Formula & Space group & Case & Theory & Remark & Result \\
\hline
LiCa2Ge3 & Pnnm & r2SCAN structure, axes c < a < b & r2SCAN + spin-orbit coupling & - & G/A (ballistic) across (001) 0.303 ×10¹⁵ S/m²; G/A (ballistic) across (100) 0.120 ×10¹⁵ S/m²; G/A (ballistic) across (010) 0.0403 ×10¹⁵ S/m²; G/A (ballistic) across (110) 0.0915 ×10¹⁵ S/m²; G/A (ballistic) across (101) 0.284 ×10¹⁵ S/m²; G/A (ballistic) across (011) 0.283 ×10¹⁵ S/m² \\
ScGe & Cmcm & - & RPBE & not checked against measurements & G/A (ballistic) across (001) 0.760 ×10¹⁵ S/m²; G/A (ballistic) across (100) 0.229 ×10¹⁵ S/m²; G/A (ballistic) across (010) 0.312 ×10¹⁵ S/m²; G/A (ballistic) across (110) 0.249 ×10¹⁵ S/m²; G/A (ballistic) across (101) 0.566 ×10¹⁵ S/m²; G/A (ballistic) across (011) 0.714 ×10¹⁵ S/m² \\
BaPtIn2 & Cmcm & r2SCAN structure, axes a < c < b & r²SCAN & - & G/A (ballistic) across (001) 0.368 ×10¹⁵ S/m²; G/A (ballistic) across (100) 0.349 ×10¹⁵ S/m²; G/A (ballistic) across (010) 0.308 ×10¹⁵ S/m²; G/A (ballistic) across (110) 0.340 ×10¹⁵ S/m²; G/A (ballistic) across (101) 0.345 ×10¹⁵ S/m²; G/A (ballistic) across (011) 0.370 ×10¹⁵ S/m² \\
spinel CuCo2S4 & - & r2SCAN structure & HSE & - & G/A (ballistic) across (001) 0.364 ×10¹⁵ S/m²; G/A (ballistic) across (110) 0.363 ×10¹⁵ S/m²; G/A (ballistic) across (111) 0.360 ×10¹⁵ S/m² \\
LuSn2 & Cmcm & r2SCAN structure, axes c < a < b & GGA-PBEsol & - & G/A (ballistic) across (001) 0.596 ×10¹⁵ S/m²; G/A (ballistic) across (100) 0.501 ×10¹⁵ S/m²; G/A (ballistic) across (010) 0.421 ×10¹⁵ S/m²; G/A (ballistic) across (110) 0.495 ×10¹⁵ S/m²; G/A (ballistic) across (101) 0.536 ×10¹⁵ S/m²; G/A (ballistic) across (011) 0.594 ×10¹⁵ S/m² \\
V3GeC & Cmcm & r2SCAN structure, axes a < c < b & HSE & - & G/A (ballistic) across (111) 0.421 ×10¹⁵ S/m² \\
Li2PtIn & F-43m & r2SCAN structure & r2SCAN + spin-orbit coupling & - & G/A (ballistic) across (001) 0.792 ×10¹⁵ S/m²; G/A (ballistic) across (110) 0.759 ×10¹⁵ S/m²; G/A (ballistic) across (111) 0.769 ×10¹⁵ S/m² \\
MgCu4In & F-43m & - & r2SCAN + spin-orbit coupling & not checked against measurements & G/A (ballistic) across (001) 0.840 ×10¹⁵ S/m²; G/A (ballistic) across (110) 0.885 ×10¹⁵ S/m²; G/A (ballistic) across (111) 0.846 ×10¹⁵ S/m²; direction-averaged specific Sharvin conductance 0.866 ×10¹⁵ S/m² \\
Zr5CdPb3 & P6_3/mcm & r2SCAN structure & r²SCAN & - & G/A (ballistic) across (0001) 0.487 ×10¹⁵ S/m²; G/A (ballistic) across (10-10) 0.198 ×10¹⁵ S/m²; G/A (ballistic) across (11-20) 0.202 ×10¹⁵ S/m²; G/A (ballistic) across (10-11) 0.416 ×10¹⁵ S/m² \\
CaAuCd & Pnma & r2SCAN structure, axes b < a < c & LAK & - & G/A (ballistic) across (111) 0.475 ×10¹⁵ S/m² \\
LaRuSi3 & I4mm & r2SCAN structure & LAK & - & G/A (ballistic) across (001) 0.525 ×10¹⁵ S/m²; G/A (ballistic) across (100) 0.395 ×10¹⁵ S/m²; G/A (ballistic) across (110) 0.379 ×10¹⁵ S/m²; G/A (ballistic) across (101) 0.420 ×10¹⁵ S/m²; G/A (ballistic) across (111) 0.396 ×10¹⁵ S/m² \\
LaRhGe3 & I4mm & r2SCAN structure & r2SCAN + spin-orbit coupling & - & G/A (ballistic) across (001) 0.390 ×10¹⁵ S/m²; G/A (ballistic) across (100) 0.364 ×10¹⁵ S/m²; G/A (ballistic) across (110) 0.355 ×10¹⁵ S/m²; G/A (ballistic) across (101) 0.377 ×10¹⁵ S/m²; G/A (ballistic) across (111) 0.364 ×10¹⁵ S/m² \\
Nb5Pd4As4 & I4/m & r2SCAN structure & LAK & - & G/A (ballistic) across (001) 0.324 ×10¹⁵ S/m²; G/A (ballistic) across (100) 0.274 ×10¹⁵ S/m²; G/A (ballistic) across (110) 0.273 ×10¹⁵ S/m²; G/A (ballistic) across (101) 0.321 ×10¹⁵ S/m²; G/A (ballistic) across (111) 0.316 ×10¹⁵ S/m² \\
BaIrIn4 & Pmma & r2SCAN structure, axes b < c < a & r²SCAN & - & G/A (ballistic) across (001) 0.196 ×10¹⁵ S/m²; G/A (ballistic) across (100) 0.236 ×10¹⁵ S/m²; G/A (ballistic) across (010) 0.310 ×10¹⁵ S/m²; G/A (ballistic) across (110) 0.304 ×10¹⁵ S/m²; G/A (ballistic) across (101) 0.230 ×10¹⁵ S/m²; G/A (ballistic) across (011) 0.298 ×10¹⁵ S/m² \\
Ti2Pd3 & Cmcm & r2SCAN structure, axes c < b < a & r2SCAN + spin-orbit coupling & - & G/A (ballistic) across (001) 0.475 ×10¹⁵ S/m²; G/A (ballistic) across (100) 0.372 ×10¹⁵ S/m²; G/A (ballistic) across (010) 0.456 ×10¹⁵ S/m²; G/A (ballistic) across (110) 0.451 ×10¹⁵ S/m²; G/A (ballistic) across (101) 0.473 ×10¹⁵ S/m²; G/A (ballistic) across (011) 0.476 ×10¹⁵ S/m² \\
SrPdSn3 & I4mm & r2SCAN structure & GGA-PBEsol & - & G/A (ballistic) across (001) 0.322 ×10¹⁵ S/m²; G/A (ballistic) across (100) 0.431 ×10¹⁵ S/m²; G/A (ballistic) across (110) 0.432 ×10¹⁵ S/m²; G/A (ballistic) across (101) 0.425 ×10¹⁵ S/m²; G/A (ballistic) across (111) 0.427 ×10¹⁵ S/m² \\